DFT results

At the SevenNet-0 (machine-learned potential) level, O5Ti4 in #87 (-2% biaxial strain in the (001) plane) shows an average volume per atom of 10.0 Å3/atom.
At the r²SCAN level, CoFeGeRe in #216 shows a c12 of 234.2 GPa, a c44 of 113.3 GPa, a maximum spin magnetic moment on a single atom of 1.808 μB and a Poisson's ratio (Voigt–Reuss–Hill average) of 0.392.
At the HSE06+D3(BJ) level, RuAu2O5 in I4mm shows a calculated electronic band gap of 0.00 eV.
According to HSE06, AgAlKS4Tl in #82 has an electron effective mass m* of 0.30 m₀.
According to HSE06, GeLiNO in #148 has a mass per unit volume of 3.374 g/cc, an average nearest-neighbor distance ⟨dNN⟩ of 1.692 angstrom, an a of 13.33 angstrom, a length of lattice vector c of 6.311 angstrom and a d_avg (Ge site to first-shell neighbours) of 1.950 angstrom.
At the r2SCAN+D3(BJ) level, indium bismuthide (InBi) in #187 (+1% uniaxial strain along [0001]) (remark: doubtful: the k-mesh, or the interpolation on it, may be too coarse) shows a DOS near EF (about ±0.2 eV) of 0.501 states/eV per atom, a strain energy per atom of -0.997 meV atom⁻¹ and an applied uniaxial stress (σ > 0 for tension) of 0.725 GPa.
At the PET-OMat-S (machine-learned potential) level, F6InMoNa in #149 (remark: without LO-TO splitting) shows an ω_max(Γ) of 537 1/cm.
At the HSE06 level, AsMn2PPt10 in #139 (spins alternating (101) planes) shows a net magnetization of 0.00 μB/atom.